Computed values

compound & case & method & remark & lg θeq for molecular adsorption at 250 °C, with no reactions considered \\
\hline
methylated amorphous SiO2 as a model for SiOCH, with 2.8 Si–CH3 nm⁻² and 1.4 OH nm⁻² & butylphosphonic acid adsorbed, 1.45 nm² cell, gas at 10 Pa & transition-state theory on rev-vdW-DF2//r2SCAN+rVV10 & not checked against measurements; one patch of a glass that a learned potential made; the slab may have a lower form & -4.6 \\